[r2SCAN+rVV10//rev-vdW-DF2] the reaction NH2NH* → NH2N* + H* on Ru(0001) (remark: not checked against measurements): ΔE of reaction with adsorbates at infinite separation = -0.27 eV
[optB88-vdW//r2SCAN+rVV10] Mo (110), bare, reaction MoOF4 → MoF4* + O* at a full inhibitor layer of butanethiol (bound by BuSH → C4H9S* + ½ H2; 5.9 per nm²), less one molecule per cell,, 1.54 nm² cell (remark: not checked against measurements; the inhibitors move aside, over an unknown barrier): ΔEr for forming the adsorbed products from the non-interacting reactants = -3.07 eV
[HSE06-D3(BJ)//r2SCAN+rVV10] a-SiO2 with a surface OH coverage of 4.1 per nm², reaction benzaldehyde → C7H6O* (in which the surface's O-Si bond parts), 1.45 nm² cell (remark: not checked against measurements; one patch of a glass that a learned potential made; the slab has a lower form): ΔEr for forming the adsorbed products from the non-interacting reactants = -1.48 eV
[r2SCAN+rVV10//rev-vdW-DF2] CH2OH* → CH2* + OH* on Rh(111) (remark: not checked against measurements; the slab's lower magnetic state isn't used): ΔE of reaction with adsorbates at infinite separation = -0.44 eV